We ran HSE on a neutral Ga monovacancy (site 1 of 2) in AlGa$_6$Y [P4/mmm, #123] (simulation box of 64 atoms) and found that its DOS near E$_F$ (about ±0.4 eV) is 0.354 states/eV per atom.